Calculated properties

## KBa₂Be₂BC₆O₁₈ (No. 5)
HSE06 results
density: 3.03 g/cm³
energy above competing phases: 24 meV/atom